[HSE06] LaYBi2O4Se2 [Amm2] (remark: doubtful: it includes the strain energy of another functional's geometry): ΔH_mix relative to LaBiO2Se (I4mm) and YBiO2Se (I4mm) = 2.733 meV atom⁻¹